DFT results

Calculations on a neutral vacancy on the N sublattice (v$_{\mathrm{N}}$) (site 1 of 6) in V$_{2}$Nb$_{3}$HfN$_{6}$ (P3m1, trigonal) (relative to the pure elements, supercell of 48 atoms) with PBEsol yield a defect formation enthalpy ΔH$_{f}$ of 2.46 eV.

With optB88-vdW, we obtain for a neutral Co antisite on the Nb site (Co$_{\mathrm{Nb}}$) in CoNb$_{3}$ (Pm$\bar{3}$n, cubic) (Nb-rich limit, 32-atom supercell) (remark: doubtful: it includes the strain energy of another functional's geometry) a defect formation enthalpy ΔH$_{f}$ of 0.59 eV.